## Ga2InO6Sc (R3, no. 146)
HSE06+D3(BJ)-ATM results
computed band-gap energy: 4.52 eV

## As2In2MoW (C2/m, no. 12), (010)-oriented surface, 8.3 Å thick film
GGA-PBEsol results
computed band-gap energy: 0.00 eV